When monolayer MoSe2 on Cu3Au(111) is calculated with r2SCAN+rVV10, the unrelaxed work of separation is 0.689 J/m², the spacing is 2.70 Å, the work function of the contact is 5.19 eV and the change of vacuum level on adding the sheet is -0.773 eV.